TaRuRhGe (space group I-4m2) by GGA-PBEsol -> bulk modulus 257 GPa
monoclinic Ru4Bi7Pb (space group Cm) by r²SCAN -> bulk modulus 98 GPa
Zr3CoNi2Al3 (space group P-62m) by SevenNet-0 (machine-learned potential) -> bulk modulus 118 GPa
monoclinic BaAgBiS3 (space group P21/m) by PET-OMAD-S+D3(BJ) (machine-learned potential) -> bulk modulus 51 GPa
tetragonal Ba2IrAuGe (space group P4/nmm) by PET-MAD-S 1.6 (machine-learned potential) -> bulk modulus 36 GPa
SrCaCu2O4 (space group I4/mmm) by PET-OMAD-S (machine-learned potential) -> bulk modulus 128 GPa
orthorhombic SrCaAuZn (space group Amm2) by PET-OMAD-S (machine-learned potential) -> bulk modulus 36 GPa
monoclinic Mg2ZnHgTe4 (space group Pm) by r²SCAN -> bulk modulus 41 GPa